Simulation summary

When orthorhombic HfO$_8$Si$_2$Ti (Immm) is calculated with HSE06 hybrid DFT, the volume is 9.6 Å³ per atom.
We ran HSE06 hybrid DFT on Cs2SnCl4Br2 (I4/mmm) (remark: doubtful) and found that its theoretical widest gap near the Fermi level is 3.284 eV.
We ran HSE06 hybrid DFT on CdAl4As4Se (Cm) and found that its onset of strong absorption (10 per μm) is 3.038 eV, its reflectance at 589 nm is 27.23 %, its refractive index at 589 nm is 3.183, its extinction coefficient at 589 nm is 0.000, its refractive index at 193 nm is 1.774 and its extinction coefficient at 193 nm is 2.827.
We ran r2SCAN meta-GGA on neutral phosphorus on the gold site (P$_{\mathrm{Au}}$) (4-fold site) in rhombohedral Au$_4$GeP$_{10}$ (R3m) (supercell of 30 atoms) and found that its mean outward shift of the defect site's first shell of neighbours is 0.088 Å and its largest shift of a host atom is 0.109 Å.
When yttrium replacing niobium (Y$_{\mathrm{Nb}}$) in trigonal Nb$_2$C (niobium subcarbide) (P$\bar{3}$m1) (substitution level 1/18) is calculated with r2SCAN meta-GGA, the substitution energy is 1.56 eV.
When monoclinic As$_3$Ba$_2$Ni$_2$PV$_2$ (C2) is calculated with PET-OMat-S (machine-learned potential), the shear modulus (Hill average) is 27.23 GPa, the Young's modulus (Hill average) is 70.92 GPa, the highest zone-centre vibration of the computed cell is 351.9 cm⁻¹, the energy of mixing from BaVNiP2 and BaVNiAs2 in the I-4m2 structure is 2.236 meV/atom, the Poisson's ratio (Hill average) is 0.302 and the longitudinal speed of sound in a polycrystal is 4.023 km/s.
We ran HSE06 hybrid DFT on tin replacing indium (Sn$_{\mathrm{In}}$) (next to 3 As and 1 Sb) in monoclinic Al$_2$As$_2$InSb (Pm) (substitution level 1/4) (remark: doubtful: it includes the strain energy of another functional's geometry) and found that its substitution energy is 1.33 eV.
When a (001) surface slab of Pb$_8$Te (ca. 10 Å thick, outermost lead exchanged for tin) is calculated with WC, the density of states within about 0.2 eV of the Fermi level is 0.509 states/eV per atom.
We ran PBEsol+DMFT on Fe5Al8 (I-43m) and found that its largest lasting moment of a d shell in the paramagnet is 1.260 μB and its largest instantaneous moment of a d shell is 2.028 μB.
When lutetium replacing zirconium (Lu$_{\mathrm{Zr}}$) in cubic magnesium fluorozirconate (substitution level 1/4) is calculated with DFT (PBEsol), the net spin moment of the cell is 1 μB and the largest spin moment on one atom is 0.162 μB.
When Sr2Sn3O8 (C2/m) is calculated with LDA (VWN), the theoretical band gap is 2.32 eV.
We ran HSE06 hybrid DFT on orthorhombic CN$_2$OZr$_4$ (Cmmm) and found that its density of states within about 0.4 eV of the Fermi level is 0.221 states/eV per atom, its shear modulus (Hill average) is 147.5 GPa, its Young's modulus (Hill average) is 367.5 GPa, its highest zone-centre vibration of the computed cell is 692.6 cm⁻¹, its energy of mixing from Zr4C3O and Zr4N3O in the Cmmm structure is -43.67 meV/atom and its Poisson's ratio (Hill average) is 0.245.
We ran r²SCAN+rVV10 on neutral platinum on the selenium site (Pt$_{\mathrm{Se}}$) (site 3 of 4) in monoclinic Pt$_2$Se$_8$SnTi (C2/m) (supercell of 24 atoms) and found that its mean outward shift of the defect site's first shell of neighbours is -0.126 Å and its largest shift of a host atom is 0.402 Å.
We ran DFT (PBEsol) on the (110) surface of Ru2PtCuAl2 (P4/mmm) (6.4 Å film) and found that its density of states within about 0.2 eV of the Fermi level is 1.138 states/eV per atom.
We ran SCAN on a 2D sheet of trigonal I$_6$Li$_2$Pd (P$\bar{3}$1m) (layer count 2) and found that its electron affinity is 5.35 eV.
When cadmium replacing lutetium (Cd$_{\mathrm{Lu}}$) in tetragonal Bi$_2$ILuO$_4$ (P4/mmm) (substitution level 1/4) is calculated with HSE06 hybrid DFT, the theoretical widest gap near the Fermi level is 2.346 eV and the theoretical gap between filled and empty levels is 0.000 eV.
We ran HSE06 hybrid DFT on Sn substituting for Al (site 1 of 4) in NiCu5Al4 (P3m1) (8.33% Sn) (remark: doubtful: the cells may be in different spin or electronic states, so their differences needn't come from the stated change) and found that its density of states within about 0.4 eV of the Fermi level is 0.262 states/eV per atom.
When the (110) tetragonal Al$_3$Mn$_2$Ni surface (P4/mmm) (5.9 Å thick layer) is calculated with DFT (PBEsol), the surface energy is 2.10 J/m².
When neutral indium on the arsenic site (In$_{\mathrm{As}}$) (site 2 of 3) in monoclinic Al$_4$As$_3$InSb$_2$ (Cm) (supercell of 30 atoms) is calculated with sX-LDA, the largest spin moment on one atom is 0.333 μB.
When the (100) tetragonal Ba$_2$HfS$_2$Se$_2$ surface (I4/mmm) (12.3 Å thick layer) is calculated with HSE06 hybrid DFT, the ionization potential is 4.87 eV.
When a (100) film of Fr2SnI4 (about 12 Å thick (on the ordered crystal's own axes)) is calculated with HSE06 hybrid DFT, the theoretical smallest direct gap is 1.870 eV.
We ran r2SCAN meta-GGA on the (10$\bar{1}$0) trigonal Mg$_2$MnPd$_3$ surface (P$\bar{3}$m1) (3.8 Å thick layer) (remark: not the ground state; doubtful) and found that its density of states within about 0.2 eV of the Fermi level is 0.376 states/eV per atom.
We ran r2SCAN meta-GGA on the (10-10) surface of Sc4RuZnGa2 (R-3m) (5.3 Å film) and found that its surface energy is 1.62 J/m².
When a (100) surface slab of Au$_2$InSn (thickness ≈ 8 Å, indexed as {11-20} in the underlying hexagonal cell) is calculated with HSE06 hybrid DFT, the work function is 4.41 eV.
We ran DFT (PBEsol) on a neutral missing germanium atom (v$_{\mathrm{Ge}}$) (site 4 of 12) in rhombohedral CGe$_6$ (R3m) (supercell of 42 atoms) and found that its density of states within about 0.4 eV of the Fermi level is 0.203 states/eV per atom.
We ran r2SCAN meta-GGA on iron replacing titanium (Fe$_{\mathrm{Ti}}$) in baddeleyite-type titania (substitution level 1/16) and found that its net spin moment of the cell is 4 μB and its largest spin moment on one atom is 3.234 μB.
We ran HSE06 hybrid DFT on a neutral Cd vacancy (site 1 of 3) in Pb4Cd3SnSe8 (Pm) (32-atom cell, from the pure elements) and found that its defect formation energy is 1.25 eV.
We ran SevenNet-l3i5 (machine-learned potential) on the (11$\bar{2}$0) rhombohedral AsGa$_3$InP$_3$ surface (R3m) (4.0 Å thick layer) and found that its surface energy is 0.44 J/m².
We ran r²SCAN+D3(BJ)-ATM+SOC on the (100) tetragonal HgMg$_2$S$_4$Zn surface (I$\bar{4}$2m) (11.3 Å thick layer) (remark: doubtful: it includes the strain energy of another functional's geometry) and found that its surface energy is 1.17 J/m².
We ran PET-OMat-S (machine-learned potential) on orthorhombic FeMoV$_2$ (Pmma) and found that its energy of formation is -0.11 eV per atom.
When TiCoCu2 (Fmmm) is calculated with r2SCAN meta-GGA, the bulk modulus is 185 GPa.
When the (010) orthorhombic Al$_2$CuGaHf$_3$Rh$_2$ surface (Amm2) (18.5 Å thick layer) is calculated with HSE06 hybrid DFT, the work function is 4.08 eV.